Relaxed structures from a DFT study of an uncharged 180° domain wall in an NbOI2-type monolayer of TiOCl2; started between two chains

They can include metastable forms, forms that only their symmetry keeps from distorting, and reference structures, such as a clean host or a free molecule. Many lattices were held, and may come from another functional.

A free-standing sheet (8 Cl, 4 O and 4 Ti atoms), relaxed in r2SCAN+rVV10:
16
Lattice="3.7471 0 0 0 13.8809 0 0 0 18" pbc="T T F"
Cl 0.049 0 7.318
Cl 0.056 3.47 7.321
Cl 0.049 6.94 7.318
Cl 0.043 10.411 7.321
Ti 0.268 1.733 9
O 1.952 1.736 9
Ti 0.268 5.207 9
O 1.952 5.205 9
O 1.894 8.676 9
Ti 3.578 8.674 9
O 1.894 12.145 9
Ti 3.578 12.148 9
Cl 0.049 0 10.682
Cl 0.056 3.47 10.679
Cl 0.049 6.94 10.682
Cl 0.043 10.411 10.679

A free-standing sheet (16 Cl, 8 O and 8 Ti atoms), relaxed in r2SCAN+rVV10:
32
Lattice="3.7471 0 0 0 27.7618 0 0 0 18" pbc="T T F"
Cl 0.049 0 7.317
Cl 0.056 3.469 7.32
Cl 0.057 6.94 7.32
Cl 0.056 10.412 7.32
Cl 0.049 13.881 7.317
Cl 0.042 17.35 7.32
Cl 0.042 20.821 7.32
Cl 0.042 24.293 7.32
Ti 0.267 1.732 9
O 1.951 1.735 9
Ti 0.269 5.205 9
O 1.954 5.205 9
Ti 0.269 8.676 9
O 1.954 8.676 9
Ti 0.267 12.148 9
O 1.951 12.146 9
O 1.894 15.616 9
Ti 3.579 15.613 9
O 1.892 19.086 9
Ti 3.576 19.085 9
O 1.892 22.557 9
Ti 3.576 22.557 9
O 1.894 26.027 9
Ti 3.579 26.029 9
Cl 0.049 0 10.683
Cl 0.056 3.469 10.68
Cl 0.057 6.94 10.68
Cl 0.056 10.412 10.68
Cl 0.049 13.881 10.683
Cl 0.042 17.35 10.68
Cl 0.042 20.821 10.68
Cl 0.042 24.293 10.68

A free-standing sheet (16 Cl, 8 O and 8 Ti atoms), relaxed in r2SCAN+rVV10:
32
Lattice="3.7471 0 0 0 27.7618 0 0 0 18" pbc="T T F"
Cl 3.737 0 7.32
Cl 3.737 3.47 7.32
Cl 3.737 6.94 7.32
Cl 3.737 10.411 7.32
Cl 3.737 13.881 7.32
Cl 3.737 17.351 7.32
Cl 3.737 20.821 7.32
Cl 3.737 24.292 7.32
Ti 0.203 1.735 9
O 1.888 1.735 9
Ti 0.203 5.205 9
O 1.888 5.205 9
Ti 0.203 8.676 9
O 1.888 8.676 9
Ti 0.203 12.146 9
O 1.888 12.146 9
Ti 0.203 15.616 9
O 1.888 15.616 9
Ti 0.203 19.086 9
O 1.888 19.086 9
Ti 0.203 22.556 9
O 1.888 22.556 9
Ti 0.203 26.027 9
O 1.888 26.027 9
Cl 3.737 0 10.68
Cl 3.737 3.47 10.68
Cl 3.737 6.94 10.68
Cl 3.737 10.411 10.68
Cl 3.737 13.881 10.68
Cl 3.737 17.351 10.68
Cl 3.737 20.821 10.68
Cl 3.737 24.292 10.68

A free-standing sheet (16 Cl, 8 O and 8 Ti atoms), relaxed in r2SCAN+rVV10:
32
Lattice="3.7471 0 0 0 27.7618 0 0 0 18" pbc="T T F"
Cl 0.043 0.002 7.32
Cl 0.049 3.47 7.317
Cl 0.056 6.939 7.32
Cl 0.056 10.411 7.32
Cl 0.056 13.883 7.32
Cl 0.049 17.351 7.317
Cl 0.043 20.82 7.32
Cl 0.042 24.292 7.32
O 1.895 1.735 9
Ti 3.579 1.738 9
Ti 0.267 5.203 9
O 1.951 5.205 9
Ti 0.269 8.675 9
O 1.953 8.675 9
Ti 0.269 12.147 9
O 1.953 12.147 9
Ti 0.267 15.619 9
O 1.951 15.616 9
O 1.895 19.086 9
Ti 3.579 19.084 9
O 1.892 22.556 9
Ti 3.577 22.556 9
O 1.892 26.027 9
Ti 3.577 26.027 9
Cl 0.043 0.002 10.68
Cl 0.049 3.47 10.683
Cl 0.056 6.939 10.68
Cl 0.056 10.411 10.68
Cl 0.056 13.883 10.68
Cl 0.049 17.351 10.683
Cl 0.043 20.82 10.68
Cl 0.042 24.292 10.68

A free-standing sheet (8 Cl, 4 O and 4 Ti atoms), relaxed in PBEsol:
16
Lattice="3.7514 0 0 0 13.8084 0 0 0 18" pbc="T T F"
Cl 0.049 0 7.326
Cl 0.052 3.452 7.329
Cl 0.049 6.904 7.326
Cl 0.047 10.356 7.329
Ti 0.267 1.725 9
O 1.956 1.729 9
Ti 0.267 5.18 9
O 1.956 5.175 9
O 1.894 8.633 9
Ti 3.583 8.629 9
O 1.894 12.08 9
Ti 3.583 12.084 9
Cl 0.049 0 10.674
Cl 0.052 3.452 10.671
Cl 0.049 6.904 10.674
Cl 0.047 10.356 10.671

A free-standing sheet (16 Cl, 8 O and 8 Ti atoms), relaxed in PBEsol:
32
Lattice="3.7514 0 0 0 27.6168 0 0 0 18" pbc="T T F"
Cl 0.049 0 7.326
Cl 0.053 3.451 7.329
Cl 0.055 6.904 7.329
Cl 0.053 10.358 7.329
Cl 0.049 13.808 7.326
Cl 0.045 17.259 7.329
Cl 0.044 20.713 7.329
Cl 0.045 24.166 7.329
Ti 0.267 1.724 9
O 1.956 1.728 9
Ti 0.271 5.177 9
O 1.96 5.177 9
Ti 0.271 8.631 9
O 1.96 8.631 9
Ti 0.267 12.085 9
O 1.956 12.08 9
O 1.894 15.536 9
Ti 3.583 15.532 9
O 1.89 18.986 9
Ti 3.579 18.986 9
O 1.89 22.439 9
Ti 3.579 22.439 9
O 1.894 25.889 9
Ti 3.583 25.893 9
Cl 0.049 0 10.674
Cl 0.053 3.451 10.671
Cl 0.055 6.904 10.671
Cl 0.053 10.358 10.671
Cl 0.049 13.808 10.674
Cl 0.045 17.259 10.671
Cl 0.044 20.713 10.671
Cl 0.045 24.166 10.671

A free-standing sheet (16 Cl, 8 O and 8 Ti atoms), relaxed in PBEsol:
32
Lattice="3.7514 0 0 0 27.6168 0 0 0 18" pbc="T T F"
Cl 3.739 0 7.328
Cl 3.739 3.452 7.328
Cl 3.739 6.904 7.328
Cl 3.739 10.356 7.328
Cl 3.739 13.808 7.328
Cl 3.739 17.26 7.328
Cl 3.739 20.713 7.328
Cl 3.739 24.165 7.328
Ti 0.204 1.726 9
O 1.894 1.726 9
Ti 0.204 5.178 9
O 1.894 5.178 9
Ti 0.204 8.63 9
O 1.894 8.63 9
Ti 0.204 12.082 9
O 1.894 12.082 9
Ti 0.204 15.534 9
O 1.894 15.535 9
Ti 0.204 18.987 9
O 1.894 18.986 9
Ti 0.204 22.439 9
O 1.894 22.439 9
Ti 0.204 25.891 9
O 1.894 25.891 9
Cl 3.739 0 10.672
Cl 3.739 3.452 10.672
Cl 3.739 6.904 10.672
Cl 3.739 10.356 10.672
Cl 3.739 13.808 10.672
Cl 3.739 17.26 10.672
Cl 3.739 20.713 10.672
Cl 3.739 24.165 10.672

A free-standing sheet (16 Cl, 8 O and 8 Ti atoms), relaxed in PBEsol:
32
Lattice="3.7514 0 0 0 27.6168 0 0 0 18" pbc="T T F"
Cl 0.045 0.001 7.329
Cl 0.049 3.452 7.326
Cl 0.053 6.903 7.329
Cl 0.055 10.356 7.329
Cl 0.053 13.81 7.329
Cl 0.049 17.26 7.326
Cl 0.045 20.711 7.329
Cl 0.044 24.165 7.329
O 1.894 1.724 9
Ti 3.583 1.728 9
Ti 0.267 5.176 9
O 1.956 5.18 9
Ti 0.271 8.63 9
O 1.96 8.63 9
Ti 0.271 12.083 9
O 1.96 12.083 9
Ti 0.267 15.537 9
O 1.956 15.533 9
O 1.894 18.988 9
Ti 3.583 18.984 9
O 1.89 22.438 9
Ti 3.579 22.438 9
O 1.89 25.891 9
Ti 3.579 25.891 9
Cl 0.045 0.001 10.671
Cl 0.049 3.452 10.674
Cl 0.053 6.903 10.671
Cl 0.055 10.356 10.671
Cl 0.053 13.81 10.671
Cl 0.049 17.26 10.674
Cl 0.045 20.711 10.671
Cl 0.044 24.165 10.671

A free-standing sheet (8 Cl, 4 O and 4 Ti atoms), relaxed in LDA:
16
Lattice="3.6978 0 0 0 13.6315 0 0 0 18" pbc="T T F"
Cl 0.049 0 7.335
Cl 0.051 3.408 7.337
Cl 0.049 6.816 7.335
Cl 0.046 10.224 7.337
Ti 0.242 1.703 9
O 1.94 1.707 9
Ti 0.242 5.113 9
O 1.94 5.108 9
O 1.855 8.523 9
Ti 3.553 8.519 9
O 1.855 11.924 9
Ti 3.553 11.929 9
Cl 0.049 0 10.665
Cl 0.051 3.408 10.663
Cl 0.049 6.816 10.665
Cl 0.046 10.224 10.663

A free-standing sheet (16 Cl, 8 O and 8 Ti atoms), relaxed in LDA:
32
Lattice="3.6978 0 0 0 27.2629 0 0 0 18" pbc="T T F"
Cl 0.049 0 7.334
Cl 0.051 3.407 7.337
Cl 0.053 6.816 7.337
Cl 0.051 10.225 7.337
Cl 0.049 13.631 7.334
Cl 0.046 17.038 7.337
Cl 0.045 20.447 7.337
Cl 0.046 23.856 7.337
Ti 0.241 1.702 9
O 1.939 1.707 9
Ti 0.245 5.111 9
O 1.943 5.111 9
Ti 0.245 8.52 9
O 1.943 8.52 9
Ti 0.241 11.929 9
O 1.939 11.925 9
O 1.856 15.338 9
Ti 3.554 15.334 9
O 1.852 18.743 9
Ti 3.55 18.743 9
O 1.852 22.152 9
Ti 3.55 22.152 9
O 1.856 25.556 9
Ti 3.554 25.561 9
Cl 0.049 0 10.666
Cl 0.051 3.407 10.663
Cl 0.053 6.816 10.663
Cl 0.051 10.225 10.663
Cl 0.049 13.631 10.666
Cl 0.046 17.038 10.663
Cl 0.045 20.447 10.663
Cl 0.046 23.856 10.663

A free-standing sheet (16 Cl, 8 O and 8 Ti atoms), relaxed in LDA:
32
Lattice="3.6978 0 0 0 27.2629 0 0 0 18" pbc="T T F"
Cl 3.688 0 7.337
Cl 3.688 3.408 7.337
Cl 3.688 6.816 7.337
Cl 3.688 10.224 7.337
Cl 3.688 13.631 7.337
Cl 3.688 17.039 7.337
Cl 3.688 20.447 7.337
Cl 3.688 23.855 7.337
Ti 0.183 1.704 9
O 1.881 1.704 9
Ti 0.183 5.112 9
O 1.881 5.112 9
Ti 0.183 8.52 9
O 1.881 8.52 9
Ti 0.183 11.928 9
O 1.881 11.927 9
Ti 0.183 15.335 9
O 1.881 15.335 9
Ti 0.183 18.743 9
O 1.881 18.743 9
Ti 0.183 22.151 9
O 1.881 22.151 9
Ti 0.183 25.559 9
O 1.881 25.559 9
Cl 3.688 0 10.663
Cl 3.688 3.408 10.663
Cl 3.688 6.816 10.663
Cl 3.688 10.224 10.663
Cl 3.688 13.631 10.663
Cl 3.688 17.039 10.663
Cl 3.688 20.447 10.663
Cl 3.688 23.855 10.663

A free-standing sheet (16 Cl, 8 O and 8 Ti atoms), relaxed in LDA:
32
Lattice="3.6978 0 0 0 27.2629 0 0 0 18" pbc="T T F"
Cl 0.046 0.001 7.337
Cl 0.049 3.408 7.334
Cl 0.051 6.815 7.337
Cl 0.052 10.224 7.337
Cl 0.051 13.632 7.337
Cl 0.049 17.039 7.334
Cl 0.046 20.446 7.337
Cl 0.045 23.855 7.337
O 1.856 1.701 9
Ti 3.554 1.706 9
Ti 0.241 5.11 9
O 1.939 5.114 9
Ti 0.245 8.519 9
O 1.943 8.519 9
Ti 0.245 11.928 9
O 1.943 11.928 9
Ti 0.241 15.337 9
O 1.939 15.333 9
O 1.856 18.746 9
Ti 3.554 18.742 9
O 1.853 22.151 9
Ti 3.55 22.151 9
O 1.853 25.559 9
Ti 3.55 25.56 9
Cl 0.046 0.001 10.663
Cl 0.049 3.408 10.666
Cl 0.051 6.815 10.663
Cl 0.052 10.224 10.663
Cl 0.051 13.632 10.663
Cl 0.049 17.039 10.666
Cl 0.046 20.446 10.663
Cl 0.045 23.855 10.663
